DFT results

Compound & Space group & Case & Functional & Calculated E$_g$^dir [eV] & expt. \\
\hline
Mo$_2$S$_3$Se & #11 & - & PBE0@PBE & 2.466 & - \\
CdZnSnO4 & Pmc21 & at 4 GPa & hybrid DFT (HSE06) & 2.297 & - \\
dolomite-type MgCdC2O6 & R-3 & - & hybrid DFT (HSE06) & 6.592 & - \\
BaMg$_2$As$_2$ & #164 & keeping the BaMg$_2$P$_2$ lattice & PBE+D3(BJ) & 1.684 & - \\
Sr$_2$HfPbO$_6$ & #83 & - & DFT (PBEsol) & 1.583 & - \\
rock-salt MgS & Fm-3m & +1% biaxial strain in the (001) plane & GW (G0W0@PBEsol) & 5.042 & - \\
zinc monoxide (ZnO) & #216 & - & GW (G0W0@PBE) & 1.537 & band gap = 3.27 eV (zinc blende) \\
8H-zinc monosulfide & #186 & uniaxially strained by -0.75% along [0001] & HSE06@PBE & 3.182 & unstrained ZnS (8H, P63mc): band gap = 3.83 eV \\